{"compound": "bare W(110) surface", "system": "HfCl4 adsorbed on a full inhibitor layer of aniline (bound by aniline → C6H6N* + ½ H2; 2.7 per nm²), supercell area 1.48 nm², p_gas = 10 Pa", "method": "transition-state theory on rev-vdW-DF2//r2SCAN+rVV10", "remark": "not checked against measurements; with estimated vibrations", "log10 of the equilibrium fractional coverage by the intact molecule at 250 °C, ignoring reactions": -9.3}
{"compound": "bare TiN(100)", "system": "Mo(CO)6 adsorbed on a full inhibitor layer of benzaldehyde (bound by benzaldehyde → benzaldehyde*; 2.2 per nm²), 1.78 nm² cell, gas at 10 Pa", "method": "transition-state theory on r2SCAN+rVV10", "remark": "not checked against measurements; its electronic state is in doubt; with estimated vibrations", "log10 of the equilibrium fractional coverage by the intact molecule at 250 °C, ignoring reactions": -7.3}
{"compound": "amorphous SiO2 with 4.1 Si-CH3 per nm²", "system": "tetrakis(ethylmethylamido)hafnium adsorbed, 1.45 nm² cell, gas at 10 Pa", "method": "transition-state theory on rev-vdW-DF2//r2SCAN+rVV10", "remark": "not checked against measurements; one patch of a glass that a learned potential made; the slab may have a lower form", "log10 of the equilibrium fractional coverage by the intact molecule at 250 °C, ignoring reactions": -8.8}
{"compound": "a-HfO₂ with a surface OH coverage of 6.7 per nm²", "system": "ZrCl4 adsorbed on a full inhibitor layer of butanethiol (bound by BuSH + OH* → C4H9S* + H2O; 3.3 per nm²), supercell area 1.19 nm², p_gas = 10 Pa", "method": "transition-state theory on r2SCAN+rVV10", "remark": "not checked against measurements; one patch of a glass that a learned potential made; with estimated vibrations", "log10 of the equilibrium fractional coverage by the intact molecule at 250 °C, ignoring reactions": -0.2}